{"formula": "ordered In0.2Sc0.8N", "sg": "I4/m", "xc": "PET-OMat-S (machine-learned potential)", "min. optical phonon freq. at Γ (imag. as negative) [cm^-1]": 165.8}